DFT results

When a Na_i center in 4H-SiC (space group P6_3mc, #186) (4H, q = +1) is calculated with r²SCAN + T-matrix (remark: not checked against measurements; the defect's scattering is probably a little low; a charged defect's resonance can depend on the cell's size), the lowest resonant phonon-scattering frequency (sharp or broad, from the scattering phase shifts) is 9.9 THz. When wurtzite Zn0.67Mg0.33O doped with Hf (4.17% of cation sites), charge-compensated by cation vacancies (4.17% of cation sites) (cell relaxed to zero stress, single Zn28Mg16Hf2O48 SQS, lowest-energy polarization inversion path found with no imposed uniformity, 48 f.u.) is calculated with r²SCAN (remark: not checked against measurements), the switching barrier is 18.0 meV per formula unit. We ran harmonic transition-state theory on optB88-vdW//rev-vdW-DF2 on the reaction SiH3N(CH3)2* → SiH2N(CH3)2* + H* on Si-terminated CoSi2(111) precovered with 6.3 CH2CHCH2 per nm² (1.12 nm² cell) (remark: the same calculation in rev-vdW-DF2 missed its lab check on clean surfaces' barriers; the surface itself rearranges; the search may have missed a lower arrangement of the layer; no saddle, and the path may rise further; may be too fast, as any rise to the separated fragments isn't counted) and found that its log10 of the forward rate constant in s⁻¹ (200 °C) is -8.6, its log10 of the forward rate constant in s⁻¹ (300 °C) is -5.2, its log10 of the forward rate constant in s⁻¹ (400 °C) is -2.9 and its log10 of the reaction probability per collision from the gas (300 °C, if the layer doesn't block it) is -16.9. We ran LAK on r²SCAN geometries on a Zn atom (bonded to 4 O; to 5 O without the defect; 2.87 Å from the defect) at interstitial H (charge -1; as H on metal; nearest metals In at 1.8 Å, In at 2.0 Å, Zn at 2.9 Å, Zn at 3.1 Å and In at 3.4 Å) in amorphous indium-zinc oxide (2:1 In:Zn) (remark: such values missed their lab check; a learned potential made the glass; usually not the lowest form at this charge; the sign means little, as η is near 1) and found that its quadrupole coupling C_Q of ⁶⁷Zn is -23.5 MHz.